r2SCAN gives Ba3 Mg1 O9 Sn2 in P-3m1, no. 164 an O 2p electron count per atom (filled states) of 5.2 and a mean energy of the filled oxygen 2p states measured from the Fermi level of -1.64 eV.
r2SCAN predicts that Ag1 S2 Ta1 in P63/mmc, no. 194 has a single-crystal elastic constant C11 of 174 GPa, a single-crystal elastic constant C12 of 42.6 GPa, a single-crystal elastic constant C13 of 58.5 GPa, a single-crystal elastic constant C33 of 293 GPa and a single-crystal elastic constant C44 of 12.0 GPa.
r2SCAN gives Sn-119 Moessbauer spectrometry of Co2 Sc2 Sn1 in Cmmm, no. 65 a δ(Sn) relative to CaSnO3 or SnO2 of 1.83 mm/s, a quadrupolar splitting for Sn of 1.50 mm/s, a principal component of the electric field gradient at the tin site of -17.8 ×10²¹ V/m² and a (Vxx − Vyy)/Vzz at the Sn site of 0.30.
r2SCAN gives F12 In2 O1 Zr3 in R-3m, no. 166 an energy above the convex hull of 0.0 meV/atom, a cohesive energy (E_coh) of 5.51 eV atom⁻¹ and a ρ of 4.82 g cm⁻³.
r²SCAN shifted to the HSE06 gap predicts that Ba1 Ho4 O17 Si5 in P21/m, no. 11 (remark: 4f levels left out) has a photon energy at which the direct absorption coefficient reaches 1 μm⁻¹ of 7.33 eV, a calculated absorption onset energy minus bandgap of 0.71 eV, a photon energy at which the direct absorption coefficient reaches 10 μm⁻¹ of 7.83 eV, an α_direct at λ = 589 nm of 0.00 per μm and an ideal solar cell efficiency for a 0.5 μm thick absorber with direct absorption only of 0.0 %.
r²SCAN+U predicts that Mo1 O8 P2 Sr1 in P-1, no. 2 has a single-crystal elastic constant C44 of 35.8 GPa, a single-crystal elastic constant C55 of 25.6 GPa, a single-crystal elastic constant C66 of 21.1 GPa, a single-crystal elastic constant C14 of 11.7 GPa, a single-crystal elastic constant C15 of 30.4 GPa and a single-crystal elastic constant C16 of 11.4 GPa.
r2SCAN predicts that N3 Sr2 Ta1 in C2/c, no. 15 has an average volume of strontium atoms by Bader partitioning of 18.4 Å3, an average volume of tantalum atoms by Bader partitioning of 12.3 Å3 and an average volume of nitrogen atoms by Bader partitioning of 19.2 Å3.
r2SCAN predicts that Bi1 Hf1 Mg2 O6 in R3, no. 146 has a total spin moment M_spin with spin–orbit coupling (SOC) of 1.00 μB per formula unit.